First-principles data

When TaVO4 (Cmmm) is calculated with r²SCAN+U, the hole mass along the a-axis is 1.9 mₑ, the hole mass parallel to the c-axis is 4.3 mₑ and the b-axis hole effective mass is 4.8 mₑ.
When AuSnTe (P213) is calculated with r²SCAN+rVV10, the average QTAIM atomic volume of Au is 24.2 Å^3, the average QTAIM atomic volume of Sn is 22.6 Å^3 and the average QTAIM atomic volume of Te is 30.6 Å^3.
We ran r²SCAN+rVV10 on C10H18CdO9 (C2/c) and found that its electron effective mass is 2.60 mₑ.
When the 155Gd Mössbauer spectrum of SrGdAl3O7 (Cmm2) is calculated with r²SCAN, the Gd isomer shift relative to the SmPd3 source is 0.59 mm/s, the e²qQ for Gd is -11.53 mm/s, the electric field gradient Vzz at Gd is -26.2 ×10²¹ V/m² and the EFG asymmetry (Gd) is 0.33.
When Cs5Au2OI (Immm) is calculated with r²SCAN+rVV10, the electric field gradient Vzz at O is -2.39 ×10²¹ V/m², the EFG asymmetry (O) is 0.13, the modulus of the oxygen nuclear quadrupole coupling e²Qq/h is 1.48 MHz, the highest O NQR frequency is 0.442 MHz, the electric field gradient Vzz at I is 3.66 ×10²¹ V/m² and the EFG asymmetry (I) is 0.15.
We ran r²SCAN on ordered BaMg0.75Zn0.25 (P4/mmm) and found that its formation enthalpy is -0.07 eV/atom.
We ran r²SCAN on perovskite LaZrO2N and found that its elastic constant C11 is 251 GPa, its elastic constant C12 is 144 GPa, its elastic constant C13 is 124 GPa, its elastic constant C22 is 322 GPa, its elastic constant C23 is 132 GPa and its elastic constant C33 is 275 GPa.
When CrVS4 (P-6m2) is calculated with r²SCAN+rVV10, the band gap pressure coefficient is -94.3 meV/GPa, the theoretical bandgap volume deformation potential αV is 3.22 eV, the d ln μ/d ln V of the magnetic moment μ is 0.73 and the B is 34.2 GPa.
We ran r²SCAN+U on BaMn2(P2O7)2 (P-1) and found that its magnetization M is 0.00 Bohr magnetons per atom.
We ran r²SCAN on SrZn2Al2 (P4/mmm) and found that its shear modulus is 51.3 GPa, its modulus of elasticity in tension is 121 GPa, its Poisson coefficient is 0.18, its ρ_calc is 4.44 g cm⁻³, its B is 62.4 GPa and its elastic anisotropy index Aᵁ is 0.27.
We ran r²SCAN on PdZn5 (Cmmm) and found that its Pd–Zn nearest-neighbor distance is 2.68 Å and its shortest Zn–Zn distance is 2.68 Å.
We ran r²SCAN on LiNpO2(AsO4) (P-1) and found that its As–O nearest-neighbor distance is 1.67 Å, its Np–O nearest-neighbor distance is 1.77 Å and its Li–O nearest-neighbor distance is 2.01 Å.
We ran r²SCAN+rVV10 shifted to the HSE06 gap on C14H20O3S (C2) and found that its zero-frequency electronic refractive index is 1.65, its ε_inf is 2.71, its index of refraction n for 589 nm light is 1.67, its optical anisotropy Δn in the long-wavelength limit is 0.156, its birefringence at 589 nm is 0.176 and its Abbe value is 37.
When LiRaPo2 (P4/nmm) is calculated with r²SCAN+rVV10, the width of the hyperbolic region is 1.59 eV and the mean interband ε″ (800–2500 nm) is 0.46.
We ran r²SCAN on In6Ga2Sn (C2/m) and found that its ρλ figure of merit along the worst transport axis is 15.1 ×10⁻¹⁶ Ω m².
When SrRhAtO6 (P312) is calculated with r²SCAN, the distance to the convex hull is 16 meV atom⁻¹, the ρ_calc is 6.17 g cm⁻³ and the heat of formation with spin-orbit effects included is -1.147 eV/atom.